Computed values

compound; symmetry; case; functional; result
six-coordinate site of α-AlF₃(011̄2); -; top Al atom (originally bonded to 6 F) carrying 1 I (the surface has 1 F fewer), periodic surface cell, 1.92 nm² in area; r2SCAN+rVV10; "Bader charge of the Al atom 2.60 e; outward displacement of the Al atom -0.02 Å; length of the Al atom's shortest bond to the surface 1.83 Å; number of the Al atom's remaining bonds to the surface 5"
orthorhombic strontium bismuth tantalate; Cmc2₁, No. 36; Al on the Ta site; DFT (r2SCAN); "Bader charge of the Al atom (defect charge 0) 2.60 e; Bader charge of the Al atom (defect charge -2) 2.61 e"
clean InP(111)A-2×2; -; neutral Al atom on In's site, 1.80 nm² cell; r2SCAN+rVV10; "Bader charge of the Al atom (in the top atomic layer) 2.04 e; Bader charge of the Al atom (in the third atomic layer) 2.18 e; Bader charge of the Al atom (in the fifth atomic layer) 2.19 e"